According to PBEsol (partly with r2SCAN force constants) + T-matrix and Boltzmann transport, nitrogen in an interstitial position (Nᵢ) in zincblende Ge₀.₅Si₀.₅ (single-mode RTA at T = 300 K, ordered approximant, net defect charge +1 e, 1×10²⁶ defects/m³, e-ph scattering omitted) (remark: the same calculation in r2SCAN missed its lab check on dopants that give free carriers; rough, as its electronic state depends on the k-points; the real, disordered material conducts heat much less well; rough, as an atom is too loosely held to be harmonic; the force constants are rough) has a phonon frequency (below which 50% of the heat is carried) of 1.8 THz and a phonon mean free path (below which 50% of the heat is carried) of 160 nm.
According to PBEsol (partly with r2SCAN force constants) + T-matrix and Boltzmann transport, a potassium-on-silicon substitution (K_Si) in β-trisilicon tetranitride (q = -3, K relaxed off-site to a vacancy–interstitial-like geometry, no electron–phonon scattering, defect density 1e20 cm⁻³, T = 300 K, relaxation time approximation) (remark: the same calculation in r2SCAN missed its lab check on dopants that give free carriers; the defect's scattering is probably a little low; this method makes the pure crystal's conductivity far too high; rough, as a distortion around the defect is nearly unstable) has a phonon frequency (below which 50% of the heat is carried) of 3.1 THz and a phonon mean free path (below which 50% of the heat is carried) of 190 nm.
According to HSE06 (partly with r2SCAN force constants) + T-matrix and Boltzmann transport, substitutional tantalum (Ta_Ge) in germanium (q = +1, Ta relaxed off-site to a vacancy–interstitial-like geometry, no electron–phonon scattering, defect density 1e20 cm⁻³, T = 300 K, relaxation time approximation) (remark: the same calculation in r2SCAN missed its lab check on dopants that give free carriers; from a small supercell, whose images affect the defect strongly) has a phonon frequency (below which 50% of the heat is carried) of 0.82 THz and a phonon mean free path (below which 50% of the heat is carried) of 1500 nm.
At the PBEsol (partly with r2SCAN force constants) + T-matrix and Boltzmann transport level, zinc in an interstitial position (Znᵢ) in 4H-carborundum (4H, q = 0, 1×10²⁰ cm⁻³, T = 300 K, relaxation-time approximation) (remark: the same calculation in r2SCAN missed its lab check; from a small supercell, whose images affect the defect strongly) shows a phonon frequency (below which 50% of the heat is carried) of 2.6 THz and a phonon mean free path (below which 50% of the heat is carried) of 620 nm.